DFT results

PtAl4Si in R-3m by DFT-PBEsol -> B_0 106 GPa
BaPtIn3 in I4mm by DFT-r2SCAN -> electronic density of states near the Fermi level (within about 0.2 eV) 0.470 states/eV per atom
Ag1 As1 Eu4 in Cmmm, orthorhombic by HSE06+D3(BJ) -> E_f -0.58 eV atom⁻¹
Al1 Cd1 In1 Te4 in I4̄, tetragonal, lattice parameters set to ZnInAlTe₄ values by PET-MAD-S 1.6 (machine-learned potential) -> softest optical mode frequency at q = 0 (negative if unstable) 52.58 cm⁻¹
Al1 W1 in Pmma, orthorhombic by DFT-PBEsol -> electronic density of states near the Fermi level (within about 0.2 eV) 0.474 states/eV per atom, avg. Fermi velocity v_F 5.788 10⁵ m/s, orientationally averaged unscreened plasma frequency 6.014 eV, mean ρ_0 × λ over crystal directions 9.320 10⁻¹⁶ Ω m²
In5P4Sb in Cm, +1% uniaxial strain along [100] by PET-OMAD-S+D3(BJ) (machine-learned potential) -> softest optical mode frequency at q = 0 (negative if unstable) 40.57 cm⁻¹
L10 VPt, +4.5% biaxial strain in (100), no Poisson relaxation by DFT-PBEsol -> softest optical mode frequency at q = 0 (negative if unstable) 127.1 cm⁻¹
Al3 In1 Zn2 Zr2 in Fmmm, orthorhombic by PET-OMat-S (machine-learned potential) -> shear modulus (VRH average) 66.58 GPa, E_VRH 161.6 GPa, highest Γ-point phonon frequency of the simulation cell 324.4 cm⁻¹, mixing enthalpy with respect to P4/mmm ZrZnAl₂ and P4/mmm ZrZnIn₂ 26.96 meV atom⁻¹, Poisson's ratio (Hill) 0.214, polycrystalline longitudinal sound velocity 5.559 km s⁻¹
Al4 As4 B1 Sb1 in Imm2, orthorhombic by evGW0@r2SCAN -> calculated lowest direct bandgap 1.339 eV
Co2 Cs1 P2 in I4/mmm, tetragonal, uniaxial [001] strain of +0.8% by PBEsol+DMFT -> max. long-lived d moment (PM state) 0.097 μ_B, maximum instantaneous local moment of a d shell 1.397 μ_B, quasi-particle mass in units of the bare band mass 1.233
RuCuGa2 in P4/mmm by DFT-r2SCAN -> ρ 9.462 g/cm^3, mean nearest-neighbor separation 2.588 Å, lattice parameter a 4.187 Å, c 3.043 Å, mean Cu-site bond distance (CN = 8) 2.588 Å
COS in R3m, at 3 GPa by rVV10 -> softest optical mode frequency at q = 0 (negative if unstable) 153.7 cm⁻¹